DFT results

Within PBE, Sn substituting for In in Nb3In in Pm-3n (1 in 8) (remark: doubtful: it includes the strain energy of another functional's geometry) is found to have a substitutional energy of -0.71 eV.
Within PET-OMat-S+D3(BJ) (machine-learned potential), a Ga substitutional on Mg in CdI2-type MgCl2 (1 in 9) is found to have a substitutional energy of 3.65 eV.
Within vdW-DF-cx, a Si substitutional on N (site 3 of 3) in ordered Sc0.8Al0.2N in No. 166 (1 in 20) (remark: doubtful: it includes the strain energy of another functional's geometry) is found to have a substitutional energy of 7.98 eV.
Within r2SCAN, a Mg substitutional on In (next to 3 P and 1 Sb) in ordered In0.5Al0.5P0.5Sb0.375As0.125 in No. 160 (1 in 8) (remark: doubtful: it includes the strain energy of another functional's geometry) is found to have a substitutional energy of 0.08 eV.
Within LDA, a P substitutional on S in Zr2CS MAX phase (1 in 8) (remark: doubtful: it includes the strain energy of another functional's geometry) is found to have a substitutional energy of 1.34 eV.
Within PET-OMat-S (machine-learned potential), a Ga substitutional on Cd in a sheet of CdI2 (1 in 12) is found to have a substitutional energy of 0.97 eV.
A Sb substitutional on Sn in SnS2 in No. 141 (1 in 8) was studied in MACE-MPA-0+D3(BJ) (machine-learned potential), where its substitutional energy equals 0.94 eV.
Within MACE-MPA-0+D3(BJ) (machine-learned potential), a Br substitutional on Se (6-fold site) in ScSbSe2Te in No. 160 (1 in 14) is found to have a substitutional energy of 0.09 eV.